Computed values

PBEsol on r2SCAN geometries predicts that Nb in solid solution in HfC (No. 225) (rich limits set by the pure elements or spontaneous vacancies, ignoring other compounds) (remark: not checked against measurements) has an equilibrium E_a for interstitial diffusion from the ground-state site, Hf-rich of 11.51 eV and an equilibrium E_a for interstitial diffusion from the ground-state site, C-rich of 12.73 eV.
optB86b-vdW on r2SCAN geometries predicts that Ge in solid solution in Ni3Si (No. 221) (rich limits set by the pure elements or spontaneous vacancies, ignoring other compounds) (remark: not checked against measurements) has an equilibrium E_a for interstitial diffusion from the ground-state site, Ni-rich of 5.31 eV and an equilibrium E_a for interstitial diffusion from the ground-state site, Si-rich of 4.13 eV.
DFT-r2SCAN predicts that Cr in solid solution in NiSi2 (No. 225) (rich limits set by the pure elements or spontaneous vacancies, ignoring other compounds) (remark: not checked against measurements) has an equilibrium E_a for interstitial diffusion from the ground-state site, Ni-rich of 5.11 eV and an equilibrium E_a for interstitial diffusion from the ground-state site, Si-rich of 5.16 eV.
optB86b-vdW on r2SCAN geometries predicts that Cu in solid solution in RhSi (No. 62) (rich limits set by the pure elements or spontaneous vacancies, ignoring other compounds) (remark: not checked against measurements) has an equilibrium E_a for interstitial diffusion from the ground-state site, Rh-rich of 2.10 eV and an equilibrium E_a for interstitial diffusion from the ground-state site, Si-rich of 2.94 eV.